DFT results

Au2SnGe [R-3m]; r2SCAN meta-GGA; ε2 at 3 eV excluding the intraband (Drude) term: 6.3; ε2 at 5 eV excluding the intraband (Drude) term: 3.3
Ba2GaBiO [P21/m]; r2SCAN+rVV10; b-axis hole effective mass: 0.27 m_e; hole effective mass mh* at 24° to the [101] axis: 0.50 m_e; hole effective mass mh* at 2° to the [10−1] axis: 2.1 m_e
Zn3Mg4 [R-3]; r2SCAN meta-GGA; spectral width of the hyperbolic regime: 0.00 eV; average interband contribution to Im(ε) in the 800–2500 nm range: 70
CaCl2F2 [C2/m]; r2SCAN + SOC; energy separation of the spin-split valence bands: 0.00 meV; linear spin-splitting coefficient for holes: 0.00 eV Å; conduction-band spin splitting: 0.00 meV; CB spin-splitting coefficient α: 0.00 eV Å
GeNb2O6 [C2/c]; r2SCAN meta-GGA; hole effective mass at 31° from the normal to the bc plane: 0.73 m_e; effective mass of holes at 31° to the c-axis: 3.6 m_e; b-axis hole effective mass: 11 m_e
C9H21O4P [P6_3]; r2SCAN+rVV10; m*_DOS (electrons): 8.0 m_e; 300 K effective density of conduction-band states NC: 5.7e+20 cm^-3; energy distance from the lowest conduction band to the next: 0.27 eV; hole effective mass mh*: 5.0 m_e; hole density-of-states effective mass: 10 m_e; valence band effective density of states Nv at 300 K: 8.1e+20 cm^-3
Sc3NiGe3 [C2/m]; r2SCAN meta-GGA; K0: 108 GPa
HfCoRbS3 [P2_1/m]; HSE06 hybrid DFT; computed bandgap energy: 1.24 eV